Simulation summary

Mg₂Mo₄NiRh₅ [I4/mmm], (001) plane strained biaxially by -1%
functional: PET-OMat-S (machine-learned potential)
volume: 14.5 Å³ per atom

PbSi₄O₉ [C2]
functional: DFT-HSE06
calculated smallest direct gap: 4.964 eV
shear modulus (Hill average): 80.22 GPa
Young's modulus (Hill average): 203.3 GPa
Poisson's ratio (Hill average): 0.267
longitudinal speed of sound in a polycrystal: 7.150 km/s
transverse speed of sound in a polycrystal: 4.030 km/s

copper(I) phosphide (Cu₃P) [Pm-3m]
functional: DFT-HSE06
calculated band gap: 1.44 eV

C₁₄H₁₂N₂S₄ [P-1], external pressure of 2 GPa
functional: r2SCAN+D4
remark: doubtful
mean electron mass: 2.08 electron masses

TiCo₄Ir [F-43m]
functional: DFT-PBEsol
volume: 11.8 Å³ per atom

RuPt₂AgCu₄ [R-3m], (11-20) plane strained biaxially by +0.5%
functional: DFT-PBEsol
volume: 13.3 Å³ per atom

Mg2C3 [Pnnm], at 12 GPa
functional: DFT-r2SCAN
mean electron mass: 0.45 electron masses

Ni₃FeS₄ [I-42m]
functional: DFT-r2SCAN
energy of formation: -0.38 eV per atom